Computed values

| formula | space group | system | method | result |
|---|---|---|---|---|
| TlMgF3 | P63/mmc | - | r2SCAN+U, scaled to measurement | photoluminescence (PL) emission energy of divalent manganese from r2SCAN with a Hubbard U correction 2.15 eV |
| Na5Fe4(AsO4)5(SeO4) | I-4c2, #120 | neutral vacancy on the O sublattice (V(O)), O-rich | r2SCAN+rVV10 | formation enthalpy 1.00 eV |